Computed values

Calculations on HfTiO4 [Pmmm] with LAK yield a computed electronic band gap of 2.30 eV. When HfTiO4 (orthorhombic, Pbcn) is measured, the optical gap is 3.42 eV (film, as deposited, indirect allowed transition, XPS Hf:Ti 0.48:0.52, optical absorption). With rev-vdW-DF2, we obtain for a neutral sulfur vacancy (site 3 of 4) in HfSnS₄ [P3m1] (24-atom cell) (remark: doubtful: the moment doesn't fit the electron count, so bands are partly filled on this k-mesh) a computed largest eigenvalue gap in the neighborhood of the Fermi level of 0.743 eV and a computed energy separation between the highest filled and lowest empty states of 0.000 eV. Calculations on the (110) facet of rock-salt SrSe [Fm3̄m] (6.6 Å film) with LAK (remark: doubtful: it includes the strain energy of another functional's geometry) yield an E_surf of 0.88 J/m2. With SevenNet-l3i5 (machine-learned potential), we obtain for a neutral zinc vacancy (site 2 of 3) in CdZn₅O₆ [Pmm2] (24-atom cell, from the pure elements) an E_form of 5.31 eV. Calculations on the (110) facet of RuRh₂Co₂ [I4/mmm] (7.5 Å film) with PBEsol yield a vacuum work function of 5.02 eV. Calculations on a neutral barium vacancy (8-fold site) in Ba₃GeO₅ [I4/mcm] (36-atom cell) with LDA yield an average displacement of first-nearest-neighbor atoms away from the defect site of 0.144 Å and a largest displacement magnitude among host-lattice atoms of 0.209 Å. With PBEsol, we obtain for the (100) facet of low-temperature Ni₃Sn₂ (10.6 Å film) an E_surf of 1.57 J/m2. With r2SCAN, we obtain for a neutral Li interstitial in cotunnite-type SrH2 [Pnma] (24-atom cell) (remark: doubtful: the moment doesn't fit the electron count, so bands are partly filled on this k-mesh) a total magnetic moment per cell of 0.751 μB and a maximum site-projected spin moment of 0.042 μB. Calculations on Na₆Cl₅I [Cmmm] with HSE06 yield a computed largest eigenvalue gap in the neighborhood of the Fermi level of 5.850 eV and a computed energy separation between the highest filled and lowest empty states of 5.850 eV. With PBE, we obtain for the (11-20) surface of Na3ClI2 [P-3m1] (6.6 Å film) an E_surf of 0.21 J/m2. With LDA, we obtain for the (112̄0) facet of ordered Ga₀.₅Al₀.₅P [P3m1] (9.6 Å film) an E_vac − E_VBM of 5.79 eV. Calculations on TaW [Cmmm] with LDA yield an electronic DOS in a window of about ±0.2 eV centered on the Fermi energy of 0.657 states/eV per atom and a mean Fermi velocity ⟨v_F⟩ of 7.142 10⁵ m/s.